| crystal | system | theory | remark | result |
|---|---|---|---|---|
| gas-phase reaction Co(acac)3 + H2 → CoH(acac)2 + Hacac | acac: acetylacetonato | transition-state theory on ωB97M(2)//PBE0-D3(BJ) | not checked against measurements; oxidative addition wasn't searched | log10 of the rate per molecule in s⁻¹ under 100 Pa of the co-reactant (200 °C) -14.7; log10 of the rate per molecule in s⁻¹ under 100 Pa of the co-reactant (300 °C) -11.1; log10 of the rate per molecule in s⁻¹ under 100 Pa of the co-reactant (400 °C) -8.6 |
| gas-phase reaction ReO3Me + H2O → ReO3(OH) + CH4 | - | transition-state theory on ωB97M(2)//PBE0-D3(BJ) | not checked against measurements; the barrier from the reactants' complex may be much higher | log10 of the rate per molecule in s⁻¹ under 100 Pa of the co-reactant (200 °C) -13.8; log10 of the rate per molecule in s⁻¹ under 100 Pa of the co-reactant (300 °C) -10.9; log10 of the rate per molecule in s⁻¹ under 100 Pa of the co-reactant (400 °C) -8.9 |
| the gas-phase reaction Rh(thd)(CO)2 + H2 → RhH(CO)2 + Hthd | thd: 2,2,6,6-tetramethyl-3,5-heptanedionato | transition-state theory on CCSD(T)//ωB97M-V | not checked against measurements; the saddle lies below the separated products; oxidative addition wasn't searched | log10 of the rate per molecule in s⁻¹ under 100 Pa of the co-reactant (200 °C) -9.4; log10 of the rate per molecule in s⁻¹ under 100 Pa of the co-reactant (300 °C) -6.9; log10 of the rate per molecule in s⁻¹ under 100 Pa of the co-reactant (400 °C) -5.2 |
| gas-phase reaction MoF6 + NH3 → MoF5(NH2) + HF | - | transition-state theory on r2SCAN-D4//PBE0-D3(BJ) | not checked against measurements; the barrier from the reactants' complex may be much higher | log10 of the rate per molecule in s⁻¹ under 100 Pa of the co-reactant (200 °C) -4.7; log10 of the rate per molecule in s⁻¹ under 100 Pa of the co-reactant (300 °C) -3.4; log10 of the rate per molecule in s⁻¹ under 100 Pa of the co-reactant (400 °C) -2.4 |
| gas-phase reaction AsH2(tBu) + H2O → AsH(tBu)(OH) + H2 | - | transition-state theory on r2SCAN-D4//PBE0-D3(BJ) | not checked against measurements; the barrier from the reactants' complex may be much higher | log10 of the rate per molecule in s⁻¹ under 100 Pa of the co-reactant (200 °C) -21.0; log10 of the rate per molecule in s⁻¹ under 100 Pa of the co-reactant (300 °C) -16.9; log10 of the rate per molecule in s⁻¹ under 100 Pa of the co-reactant (400 °C) -14.0 |
| gas-phase reaction MoCpMe(CO)3 + SiH4 → MoCpH(CO)3 + SiH3Me | - | transition-state theory on ωB97M-V//PBE0-D3(BJ) | not checked against measurements; oxidative addition wasn't searched | log10 of the rate per molecule in s⁻¹ under 100 Pa of the co-reactant (200 °C) -19.7; log10 of the rate per molecule in s⁻¹ under 100 Pa of the co-reactant (300 °C) -15.8; log10 of the rate per molecule in s⁻¹ under 100 Pa of the co-reactant (400 °C) -13.1 |
| gas-phase reaction CuCp2 + H2O → CuCp(OH) + CpH | - | transition-state theory on r2SCAN-D4//PBE0-D3(BJ) | not checked against measurements; the saddle lies below the separated products; the barrier from the reactants' complex may be much higher | log10 of the rate per molecule in s⁻¹ under 100 Pa of the co-reactant (200 °C) -1.3; log10 of the rate per molecule in s⁻¹ under 100 Pa of the co-reactant (300 °C) -0.6; log10 of the rate per molecule in s⁻¹ under 100 Pa of the co-reactant (400 °C) -0.2 |
| gas-phase reaction Cr(iPr-amd)3 + H2O → Cr(OH)(iPr-amd)2 + HiPr-amd | iPr-amd: N,N'-diisopropylacetamidinato | transition-state theory on PBE0-D3(BJ) | not checked against measurements; the saddle lies below the separated products; the barrier from the reactants' complex may be much higher | log10 of the rate per molecule in s⁻¹ under 100 Pa of the co-reactant (200 °C) -4.3; log10 of the rate per molecule in s⁻¹ under 100 Pa of the co-reactant (300 °C) -3.3; log10 of the rate per molecule in s⁻¹ under 100 Pa of the co-reactant (400 °C) -2.5 |
| gas-phase reaction AsI3 + H2O → AsI2(OH) + HI | - | transition-state theory on PBE0-D3(BJ) | not checked against measurements; the barrier from the reactants' complex may be much higher | log10 of the rate per molecule in s⁻¹ under 100 Pa of the co-reactant (200 °C) -4.9; log10 of the rate per molecule in s⁻¹ under 100 Pa of the co-reactant (300 °C) -3.6; log10 of the rate per molecule in s⁻¹ under 100 Pa of the co-reactant (400 °C) -2.6 |
| gas-phase reaction Ir(C5Me5)(cod) + NH3 → Ir(NH2)(cod) + C5Me5H | cod: 1,5-cyclooctadiene | transition-state theory on ωB97M-V//PBE0-D3(BJ) | not checked against measurements; the saddle lies below the separated products; the functionals disagree widely; a species has a lower, rearranged form; the barrier from the reactants' complex may be much higher | log10 of the rate per molecule in s⁻¹ under 100 Pa of the co-reactant (200 °C) -20.2; log10 of the rate per molecule in s⁻¹ under 100 Pa of the co-reactant (300 °C) -16.5; log10 of the rate per molecule in s⁻¹ under 100 Pa of the co-reactant (400 °C) -13.8 |
| gas-phase reaction VH4 + NH3 → VH3(NH2) + H2 | - | transition-state theory on r2SCAN-D4//PBE0-D3(BJ) | not checked against measurements; the reactants first form a complex; the barrier from the reactants' complex may be much higher; at the collision or kT/h limit | log10 of the rate per molecule in s⁻¹ under 100 Pa of the co-reactant (300 °C) 7.0; log10 of the rate per molecule in s⁻¹ under 100 Pa of the co-reactant (400 °C) 6.9 |
| gas-phase reaction CoCp2 + HF → CoCpF + CpH | - | transition-state theory on ωB97M(2)//PBE0-D3(BJ) | not checked against measurements; the saddle lies below the separated products; far from the other functionals; a ground state's spin is unsure; the products need a change of spin; the barrier from the reactants' complex may be much higher | log10 of the rate per molecule in s⁻¹ under 100 Pa of the co-reactant (200 °C) -12.6; log10 of the rate per molecule in s⁻¹ under 100 Pa of the co-reactant (300 °C) -9.8; log10 of the rate per molecule in s⁻¹ under 100 Pa of the co-reactant (400 °C) -7.8 |
| gas-phase reaction W(OiPr)6 + H2O → W(OH)(OiPr)5 + iPrOH | - | transition-state theory on r2SCAN-D4//PBE0-D3(BJ) | not checked against measurements; the barrier from the reactants' complex may be much higher | log10 of the rate per molecule in s⁻¹ under 100 Pa of the co-reactant (200 °C) -7.4; log10 of the rate per molecule in s⁻¹ under 100 Pa of the co-reactant (300 °C) -5.7; log10 of the rate per molecule in s⁻¹ under 100 Pa of the co-reactant (400 °C) -4.6 |
| gas-phase reaction SbMe3 + H2O → SbMe2(OH) + CH4 | - | transition-state theory on ωB97M(2)//PBE0-D3(BJ) | not checked against measurements; the barrier from the reactants' complex may be much higher | log10 of the rate per molecule in s⁻¹ under 100 Pa of the co-reactant (200 °C) -17.6; log10 of the rate per molecule in s⁻¹ under 100 Pa of the co-reactant (300 °C) -14.0; log10 of the rate per molecule in s⁻¹ under 100 Pa of the co-reactant (400 °C) -11.4 |
| gas-phase reaction Ni(EtCp)2 + HF → Ni(EtCp)F + EtCpH | - | transition-state theory on r2SCAN-D4//PBE0-D3(BJ) | not checked against measurements; the saddle lies below the separated products; the barrier from the reactants' complex may be much higher | log10 of the rate per molecule in s⁻¹ under 100 Pa of the co-reactant (200 °C) -1.5; log10 of the rate per molecule in s⁻¹ under 100 Pa of the co-reactant (300 °C) -0.8; log10 of the rate per molecule in s⁻¹ under 100 Pa of the co-reactant (400 °C) -0.3 |
| gas-phase reaction InMe3 + HF → InMe2F + CH4 | - | transition-state theory on ωB97M-V//PBE0-D3(BJ) | not checked against measurements; the barrier from the reactants' complex may be much higher | log10 of the rate per molecule in s⁻¹ under 100 Pa of the co-reactant (200 °C) 3.0; log10 of the rate per molecule in s⁻¹ under 100 Pa of the co-reactant (300 °C) 3.1; log10 of the rate per molecule in s⁻¹ under 100 Pa of the co-reactant (400 °C) 3.1 |
| the gas-phase reaction SiH2Me2 + H2O → SiH2Me(OH) + CH4 | - | transition-state theory on ωB97M-V//PBE0-D3(BJ) | not checked against measurements; the barrier from the reactants' complex may be much higher | log10 of the rate per molecule in s⁻¹ under 100 Pa of the co-reactant (200 °C) -17.9; log10 of the rate per molecule in s⁻¹ under 100 Pa of the co-reactant (300 °C) -14.3; log10 of the rate per molecule in s⁻¹ under 100 Pa of the co-reactant (400 °C) -11.8 |
| the gas-phase reaction Ir(allyl)(chd) + NH3 → Ir(NH2)(chd) + propene | chd: 1,3-cyclohexadiene | transition-state theory on ωB97M-V//PBE0-D3(BJ) | not checked against measurements; the barrier from the reactants' complex may be much higher | log10 of the rate per molecule in s⁻¹ under 100 Pa of the co-reactant (200 °C) -6.1; log10 of the rate per molecule in s⁻¹ under 100 Pa of the co-reactant (300 °C) -4.6; log10 of the rate per molecule in s⁻¹ under 100 Pa of the co-reactant (400 °C) -3.6 |
| gas-phase reaction Sr(Me-amd)2 + H2O → Sr(OH)(Me-amd) + HMe-amd | Me-amd: N,N'-dimethylacetamidinato | transition-state theory on r2SCAN-D4//PBE0-D3(BJ) | not checked against measurements; the saddle lies below the separated products; the reactants first form a complex; the barrier from the reactants' complex may be much higher | log10 of the rate per molecule in s⁻¹ under 100 Pa of the co-reactant (200 °C) 5.8; log10 of the rate per molecule in s⁻¹ under 100 Pa of the co-reactant (300 °C) 6.4; log10 of the rate per molecule in s⁻¹ under 100 Pa of the co-reactant (400 °C) 6.9 |
| gas-phase reaction Zr(NMe2)4 + H2S → Zr(NMe2)3(SH) + HNMe2 | - | transition-state theory on PBE0-D3(BJ) | not checked against measurements; the reactants first form a complex; the barrier from the reactants' complex may be much higher | log10 of the rate per molecule in s⁻¹ under 100 Pa of the co-reactant (200 °C) 3.4; log10 of the rate per molecule in s⁻¹ under 100 Pa of the co-reactant (300 °C) 3.2; log10 of the rate per molecule in s⁻¹ under 100 Pa of the co-reactant (400 °C) 3.1 |
| gas-phase reaction IrCp(chd) + H2 → IrH(chd) + CpH | chd: 1,3-cyclohexadiene | transition-state theory on ωB97M-V//PBE0-D3(BJ) | not checked against measurements; the saddle lies below the separated products; oxidative addition wasn't searched | log10 of the rate per molecule in s⁻¹ under 100 Pa of the co-reactant (200 °C) -17.0; log10 of the rate per molecule in s⁻¹ under 100 Pa of the co-reactant (300 °C) -12.2; log10 of the rate per molecule in s⁻¹ under 100 Pa of the co-reactant (400 °C) -8.9 |
| gas-phase reaction SiMe2(OMe)2 + HF → SiMeF(OMe)2 + CH4 | - | transition-state theory on CCSD(T)//PBE0-D3(BJ) | not checked against measurements; the barrier from the reactants' complex may be much higher | log10 of the rate per molecule in s⁻¹ under 100 Pa of the co-reactant (200 °C) -13.5; log10 of the rate per molecule in s⁻¹ under 100 Pa of the co-reactant (300 °C) -10.8; log10 of the rate per molecule in s⁻¹ under 100 Pa of the co-reactant (400 °C) -8.8 |
| gas-phase reaction Si(OMe)4 + H2S → Si(OMe)3(SH) + MeOH | - | transition-state theory on ωB97M-V//PBE0-D3(BJ) | not checked against measurements; the barrier from the reactants' complex may be much higher | log10 of the rate per molecule in s⁻¹ under 100 Pa of the co-reactant (200 °C) -12.3; log10 of the rate per molecule in s⁻¹ under 100 Pa of the co-reactant (300 °C) -9.8; log10 of the rate per molecule in s⁻¹ under 100 Pa of the co-reactant (400 °C) -8.0 |
| gas-phase reaction P(OiPr)3 + H2O → P(OH)(OiPr)2 + iPrOH | - | transition-state theory on r2SCAN-D4//PBE0-D3(BJ) | not checked against measurements; the barrier from the reactants' complex may be much higher | log10 of the rate per molecule in s⁻¹ under 100 Pa of the co-reactant (200 °C) -15.0; log10 of the rate per molecule in s⁻¹ under 100 Pa of the co-reactant (300 °C) -12.1; log10 of the rate per molecule in s⁻¹ under 100 Pa of the co-reactant (400 °C) -10.0 |